Computed values

According to r2SCAN, InZrS2 (P-6m2) has a crystal density of 4.69 g/cm3, a cohesive energy of 4.76 eV per atom and a total density of states (TDOS) at EF of 0.327 per eV per atom.

According to r2SCAN, cubic BiRhTe (No. 198) has a crystal density of 10.31 g/cm3, a ΔE vs. competing phases of -73 meV per atom and a cohesive energy of 3.75 eV per atom. Measurements on BiRhTe (pyrite type) find a density of 10.61 g/cm³ (298 K, X-ray density).

At the r2SCAN level, orthorhombic TaPdAu (No. 47) shows a crystal density of 16.48 g/cm3, a ΔE vs. competing phases of 15 meV per atom, a cohesive energy of 5.47 eV per atom and a total density of states (TDOS) at EF of 0.43 per eV per atom.

At the r2SCAN level, Ti2Ni3Pd3 (P63/mmc) shows a crystal density of 9.29 g/cm3, a ΔE vs. competing phases of 73 meV per atom, a cohesive energy of 4.94 eV per atom and a total density of states (TDOS) at EF of 0.23 per eV per atom.

According to r²SCAN+rVV10, Li4ZnSb2 (R3m) has a crystal density of 4.22 g/cm3, a ΔE vs. competing phases of 17 meV per atom and a cohesive energy of 2.55 eV per atom.

At the r²SCAN+rVV10 level, cubic RbCaF3 shows a crystal density of 3.50 g/cm3, a ΔE vs. competing phases of -7 meV per atom and a cohesive energy of 4.90 eV per atom. When it is measured, the density is 3.429 g/cm³ (cubic perovskite, 298 K, X-ray density).

At the r2SCAN level, rhombohedral Bi2Ti3As2O12 (No. 146) shows a crystal density of 6.16 g/cm3, a ΔE vs. competing phases of 70 meV per atom and a cohesive energy of 5.29 eV per atom.

According to r2SCAN, tetragonal BaAu2O4 (No. 88) has a crystal density of 9.19 g/cm3, a ΔE vs. competing phases of -227 meV per atom and a cohesive energy of 4.11 eV per atom.